Computed values

HSE12s run on ScZrV2As2 (I4mm, no. 107) finished: volume = 16.3 Å³/atom
r2SCAN+D3(BJ) run on β-indium monoselenide, -1% uniaxial strain along [1-100] finished: volume = 29.5 Å³/atom
DFT (r2SCAN) run on La3Y2Si2O12 (C2/m) finished: volume = 13.4 Å³/atom
DFT (PBEsol) run on YGaAl2 (P4/mmm) finished: volume = 18.7 Å³/atom
SCAN+rVV10 run on lutetium hafnate pyrochlore finished: volume = 12.4 Å³/atom
PET-OMAD-S (machine-learned potential) run on TiMo7 (Cmmm, no. 65) finished: volume = 15.3 Å³/atom
TM run on Ba2CaH6 (P-3m1) finished: volume = 15.7 Å³/atom
DFT (r2SCAN) run on ZnC4H4Se4 (C2, no. 5) finished: volume = 18.8 Å³/atom
hybrid DFT (HSE06) run on Au2SnCuIn2 (P-4m2, no. 115) finished: volume = 22.3 Å³/atom
PET-OMat-S (machine-learned potential) run on MgScZnNi (F-43m) finished: volume = 16.4 Å³/atom
DFT (PBEsol) run on CaPdCoP2 (F222, no. 22) finished: volume = 14.9 Å³/atom
SevenNet-l3i5 (machine-learned potential) run on rubidium dibromoiodide (P63/mmc, no. 194) finished: volume = 55.5 Å³/atom
DFT (PBEsol) run on Mo2WSi6 (C222, no. 21) finished: volume = 13.3 Å³/atom
DFT-LDA run on MgHgSn2P4 (I-4, no. 82) finished: volume = 24.3 Å³/atom
rVV10 run on SrBi2O4 (R-3m), +4.5% uniaxial strain along [11-20] finished: volume = 19.8 Å³/atom
DFT (PBEsol) run on Ag3Ga (Pm-3m, no. 221), -1.6% biaxial strain in the (111) plane finished: volume = 16.1 Å³/atom